Compound; Case; Theory; Remark; Electron affinity (from the bulk band edge, face with the higher vacuum level) [eV]; Electron affinity (from the bulk band edge, face with the lower vacuum level) [eV]
a free-standing (001) film of 6 cation layers cut from tetragonal (P42/nmc) Hf0.5Zr0.5O2; indexed on a 3.6 × 3.6 × 5.2 Å cell, Hf and Zr in alternate planes, with 4 H2O taken up on each face per 26 Å² cell; one-shot HSE06 on r2SCAN+rVV10 orbitals and geometries; "not checked against measurements; it may have no barrier to the lower form; some molecules are loosely bound and turn easily; sensitive to the arrangement of H; only metastable; the k-mesh can miss a band edge"; 2.26; 2.18